First-principles data

We ran ωB97M-V/SMD//B3LYP-D4 on the aqueous-phase attack of the OH⁻ ion that cleaves the Si–N bond of Si(OH)3-NHSiH3 (a cluster representing silicon nitride) (6 extra explicit H2O, [etchant] = 1 M, associative pathway) (remark: this method missed its lab check) and found that its Gibbs free energy of the reactant complex relative to the separated reactants at 25 °C is -21.3 kJ/mol, its ΔG_TS1 vs. isolated reactants (Si–O bond making plus 2 H transfers, T = 25 °C) is 42.3 kJ/mol, its Gibbs free energy of the first intermediate (adduct) relative to the separated reactants at 25 °C is 12.6 kJ/mol, its ΔG(TS2, 2 H transfers) vs. separated reactants at 25 °C is 38.3 kJ/mol, its Gibbs free energy of the second intermediate (adduct) relative to the separated reactants at 25 °C is 11.3 kJ/mol and its Gibbs free energy of the product complex relative to the separated reactants at 25 °C is -48.0 kJ/mol.
We ran PBE0-D3(BJ)/SMD//B3LYP-D4 on the aqueous MoO2(OH)-OMoO2OH + HF2⁻ reaction (Mo–O cleavage, MoO3 cluster model) (2 additional explicit waters, etchant concentration 1 mol/L, via initial coordination of the entering group to the metal) (remark: this method missed its lab check; includes the metal's uptake of water; the metal may hold too few waters; forms with a further bridge, which can be much lower, were left out) and found that its Gibbs free energy of the reactant complex relative to the separated reactants at 25 °C is -9.6 kJ/mol, its first transition-state free energy referenced to the reactants at infinite separation (molybdenum–fluorine bond formation, 25 °C) is -0.1 kJ/mol, its ΔG of the first intermediate (bond unbroken, new non-aqua ligand on the metal) vs. separated reactants at 25 °C is -32.5 kJ/mol, its Gibbs free energy ΔG at 25 °C of the second transition state, in which the Mo–F bond forms and hydrogen is transferred, referenced to infinitely separated reactants is -17.3 kJ/mol, its G(INT2) − G(separated reactants) at 25 °C (bond intact, new non-aqua ligand on the metal) is -17.1 kJ/mol and its free energy of the H-transfer transition state TS3 relative to the isolated reactants at 25 °C is -16.0 kJ/mol.
When the aqueous cleavage of the Si-N bond of SiH(OH)2-NHSiH3 (a cluster model of silicon nitride) by HF with H3O⁺ (3 further explicit waters, etchant at 1 mol/L, its parts already together, associative path) is calculated with LC-ωPBE-D3(BJ)/SMD//B3LYP-D4 (remark: this method missed its lab check), the Gibbs free energy of the reactant complex relative to the separated reactants at 25 °C is 14.8 kJ/mol.
We ran ωB97M-V/SMD//B3LYP-D4 on the aqueous reaction in which H2SO5 oxidizes the silicon–silicon bond of SiF2-Si on an edge of the hydrogen-capped ten-silicon cage representing the silicon (100) face (+3 explicit H2O, [preassociated etchant] = 1 M, stepwise oxidation) (remark: this method missed its lab check) and found that its Gibbs free energy of the reactant complex relative to the separated reactants at 25 °C is 31.2 kJ/mol, its Gibbs free energy of the first transition state (Si-O bond formation and H transfer) relative to the separated reactants at 25 °C is 71.5 kJ/mol, its free energy of the adduct intermediate relative to the isolated reactants at 25 °C is 63.0 kJ/mol, its G(TS2) − G(separated reactants) for Si–O bond making, Si–Si and O–O bond breaking and H transfer at 25 °C is 82.0 kJ/mol and its Gibbs free energy of the product complex relative to the separated reactants at 25 °C is -502.7 kJ/mol.
When Ga–N bond cleavage in Ga(NH2)2(NH3)-NHGa(NH2)2(NH3) (a cluster model of GaN) by H3PO4 in aqueous solution (3 additional explicit waters, etchant concentration 1 mol/L, via initial coordination of the entering group to the metal) is calculated with ωB97M-V/C-PCM//B3LYP-D4 (remark: this method missed its lab check; includes the metal's uptake of water; the metal may hold too few waters; forms with a further bridge, which can be much lower, were left out), the Gibbs free energy of the reactant complex relative to the separated reactants at 25 °C is -211.2 kJ/mol, the first transition-state free energy referenced to the reactants at infinite separation (gallium–oxygen bond formation, 25 °C) is -195.1 kJ/mol, the relative Gibbs energy ΔG of the intermediate (bond uncleaved, incoming non-water group bound to the metal, 25 °C, separated reactants as zero) is -237.3 kJ/mol, the ΔG_TS2 relative to the free reactants (Ga-N breaking, T = 25 °C) is -198.6 kJ/mol and the Gibbs free energy of the product complex relative to the separated reactants at 25 °C is -232.6 kJ/mol.
We ran r2SCAN-D4/SMD//B3LYP-D4 on Ga–As bond cleavage in Ga(OH)2(H2O)-AsH2 (a cluster model of GaAs) by HF in aqueous solution (6 additional explicit waters, etchant concentration 1 mol/L, via initial coordination of the entering group to the metal) (remark: this method missed its lab check; includes the metal's uptake of water; the metal may hold too few waters) and found that its Gibbs free energy of the reactant complex relative to the separated reactants at 25 °C is -29.6 kJ/mol, its first transition-state free energy referenced to the reactants at infinite separation (gallium–fluorine bond formation, 25 °C) is 1.7 kJ/mol, its ΔG of the first intermediate (bond unbroken, new non-aqua ligand on the metal) vs. separated reactants at 25 °C is -36.4 kJ/mol, its ΔG(TS2, 2 H transfers) vs. separated reactants at 25 °C is 29.3 kJ/mol, its G(INT2) − G(separated reactants) at 25 °C (bond intact, new non-aqua ligand on the metal) is -6.9 kJ/mol and its Gibbs free energy of the product complex relative to the separated reactants at 25 °C is -28.8 kJ/mol.
We ran r2SCAN-D4/SMD//B3LYP-D4 on the aqueous cleavage of the Ti-O bond of Ti(OH)3-OSi(OH)3 (a cluster model of a silicate of Ti) by H3PO4 (3 further explicit waters, etchant at 1 mol/L, a path on which the metal first binds the new group) (remark: this method missed its lab check; includes the metal's uptake of water; the metal may hold too few waters; forms with a further bridge, which can be much lower, were left out) and found that its Gibbs free energy of the reactant complex relative to the separated reactants at 25 °C is -23.3 kJ/mol, its ΔG of the first intermediate (bond unbroken, new non-aqua ligand on the metal) vs. separated reactants at 25 °C is -43.2 kJ/mol, its free energy of the second transition state (formation of the Ti–O bond) relative to the isolated reactants at 25 °C is -15.1 kJ/mol, its G(INT2) − G(separated reactants) at 25 °C (bond intact, new non-aqua ligand on the metal) is -46.5 kJ/mol and its free energy of the H-transfer transition state TS3 relative to the isolated reactants at 25 °C is -21.5 kJ/mol.
When the aqueous oxidation of the Si-H bond of Si-H at a corner of a ten-atom cage cut from silicon and capped with H, as on a (111) face (a cluster model of silicon) by H2O2 with HCl (+3 explicit H2O, [preassociated etchant] = 1 M, one-step oxidation) is calculated with r2SCAN-D4/SMD//B3LYP-D4 (remark: this method missed its lab check), the Gibbs free energy of the reactant complex relative to the separated reactants at 25 °C is 35.0 kJ/mol, the transition-state free energy at 25 °C referenced to infinitely separated reactants (Si–O and H–O bonds formed, Si–H and O–O bonds broken, 2 H transferred) is 81.0 kJ/mol and the Gibbs free energy of the product complex relative to the separated reactants at 25 °C is -392.5 kJ/mol.
When the aqueous cleavage of the Ge-Si bond of GeH(SiH3)2-SiH3 (a cluster model of SiGe) by water (helped by H3PO4) (3 further explicit waters, etchant at 1 mol/L, direct path with no adduct) is calculated with ωB97M-V/C-PCM//B3LYP-D4 (remark: this method missed its lab check), the Gibbs free energy of the reactant complex relative to the separated reactants at 25 °C is 43.6 kJ/mol and the Gibbs free energy of the product complex relative to the separated reactants at 25 °C is 48.2 kJ/mol.
We ran ωB97M-V/C-PCM//B3LYP-D4 on the aqueous cleavage of the Si-O bond of Si(OH)-O at a corner of the cube Si8O12, whose other corners bear H (a cluster model of SiO2) by acid hydrolysis with H3O⁺ (3 further explicit waters, etchant at 1 mol/L, associative path) (remark: this method missed its lab check; probably too high, as the hydronium must stay beside the bond) and found that its Gibbs free energy of the reactant complex relative to the separated reactants at 25 °C is 44.9 kJ/mol, its Gibbs free energy of the first transition state (Si-O bond formation and H transfer) relative to the separated reactants at 25 °C is 84.1 kJ/mol, its Gibbs free energy of the first intermediate (adduct) relative to the separated reactants at 25 °C is 84.9 kJ/mol, its Gibbs free energy of the second intermediate (adduct) relative to the separated reactants at 25 °C is 94.7 kJ/mol, its ΔG(TS3, Si–O cleavage) vs. separated reactants at 25 °C is 98.3 kJ/mol and its Gibbs free energy of the product complex relative to the separated reactants at 25 °C is 50.0 kJ/mol.
We ran ωB97M-V/C-PCM//B3LYP-D4 on the aqueous cleavage of the Si-Br bond of Si(SiH3)3-Br (a cluster model of silicon after a halogen's etch) by acid hydrolysis with H3O⁺ (4 further explicit waters, etchant at 1 mol/L, associative path) (remark: this method missed its lab check; probably too high, as the hydronium must stay beside the bond) and found that its Gibbs free energy of the reactant complex relative to the separated reactants at 25 °C is 39.7 kJ/mol, its free energy of the adduct intermediate relative to the isolated reactants at 25 °C is 48.3 kJ/mol and its Gibbs free energy of the product complex relative to the separated reactants at 25 °C is 64.0 kJ/mol.
We ran ωB97M-V/SMD//B3LYP-D4 on the aqueous reaction of water with the SiO2 model cluster Si(OH)2F-OSi(OH)3 that breaks the Si–O bond (etchant at 1 mol/L, no additional explicit waters, associative path) (remark: this method missed its lab check) and found that its Gibbs free energy of the reactant complex relative to the separated reactants at 25 °C is 3.6 kJ/mol, its first transition-state free energy referenced to the reactants at infinite separation (silicon–oxygen bond formation, 25 °C) is 41.4 kJ/mol, its free energy of the adduct intermediate relative to the isolated reactants at 25 °C is 37.5 kJ/mol, its G(TS2) − G(separated reactants) for Si–O bond breaking with H transfer at 25 °C is 127.2 kJ/mol and its Gibbs free energy of the product complex relative to the separated reactants at 25 °C is 29.7 kJ/mol.